TaRh [P4/mmm], (101) surface, 18.2 Å film | DFT-PBEsol | density of states within about 0.2 eV of the Fermi energy 0.753 states/eV per atom
tetragonal Pd₄Te [No. 114] | rVV10 | density of states within about 0.2 eV of the Fermi energy 0.419 states/eV per atom
orthorhombic WPd₃(1 0 0) surface [No. 59], film 6.8 angstroms in thickness | hybrid DFT (HSE06) | density of states within about 0.2 eV of the Fermi energy 0.669 states/eV per atom
monoclinic AuAg₃(0 1 0) surface [No. 12], film 8.6 angstroms in thickness | DFT (LDA) | density of states within about 0.2 eV of the Fermi energy 0.291 states/eV per atom
Au2GaSn2 [Cmc21], (010) surface, 13.0 Å film | MGGAC | density of states within about 0.2 eV of the Fermi energy 0.300 states/eV per atom
orthorhombic AgCuIn₂Bi₂(1 1 0) surface [No. 22], film 9.7 angstroms in thickness | DFT (r2SCAN) | density of states within about 0.2 eV of the Fermi energy 0.436 states/eV per atom
tetragonal CaScSe₂(1 0 0) surface [No. 129], film 7.9 angstroms in thickness | DFT (r2SCAN) | density of states within about 0.2 eV of the Fermi energy 0.429 states/eV per atom
tetragonal Pt₂Pd₃Cu(1 1 0) surface [No. 123], film 7.8 angstroms in thickness | r²SCAN+SOC | density of states within about 0.2 eV of the Fermi energy 1.197 states/eV per atom